Calculated properties

Within r2SCAN+SOC, tetragonal ZnZrBi (P4/nmm) is found to have a mean density of states in a window of roughly ±0.4 eV centred on EF of 0.460 states/eV per atom.
CaAuAgGe2 (F222) was studied in r2SCAN meta-GGA, where its mean density of states in a window of roughly ±0.4 eV centred on EF equals 0.294 states/eV per atom.
Within r2SCAN+D3(BJ)-ATM, Ti4S5Te3 (P3m1) is found to have a mean density of states in a window of roughly ±0.4 eV centred on EF of 0.461 states/eV per atom.
orthorhombic Ta3Nb2Mo (Cmmm) was studied in DFT-LDA, where its mean density of states in a window of roughly ±0.4 eV centred on EF equals 1.178 states/eV per atom.
Within r2SCAN+rVV10, tetragonal TaCo3Al2 (P4/mmm) is found to have a mean density of states in a window of roughly ±0.4 eV centred on EF of 0.494 states/eV per atom.
Within SG4, monoclinic In5N2PSbAs (Cm) is found to have a mean density of states in a window of roughly ±0.4 eV centred on EF of 0.152 states/eV per atom.
Within OFR2, rhombohedral Pd3CuNi2In6 (R-3) is found to have a mean density of states in a window of roughly ±0.4 eV centred on EF of 0.423 states/eV per atom.
tetragonal Zn4Hf4BiSb3 (I4mm) was studied in HSE06 hybrid DFT, where its mean density of states in a window of roughly ±0.4 eV centred on EF equals 0.316 states/eV per atom and its ΔE_mix vs. P4/nmm ZnHfBi and P4/nmm ZnHfSb equals 4.255 meV per atom.
Within r2SCAN+SOC, orthorhombic Ta5NbC2N4 (Amm2) is found to have a mean density of states in a window of roughly ±0.4 eV centred on EF of 0.230 states/eV per atom.
Within HSE12s+SOC, tetragonal Sc4Ta4Sn3Ge (I4mm) is found to have a mean density of states in a window of roughly ±0.4 eV centred on EF of 0.627 states/eV per atom.
Within OFR2, Fe2AlGe (P4/mmm) is found to have a mean density of states in a window of roughly ±0.4 eV centred on EF of 0.860 states/eV per atom, a DOS spin polarization near EF of -17.67 %, a maximum site-projected spin moment of 0.137 μB and a ΔE_mix vs. Pm-3m FeAl and Pm-3m FeGe of -65.64 meV per atom.
hexagonal W5VN6 (P-6m2) was studied in r2SCAN meta-GGA, where its mean density of states in a window of roughly ±0.4 eV centred on EF equals 0.490 states/eV per atom.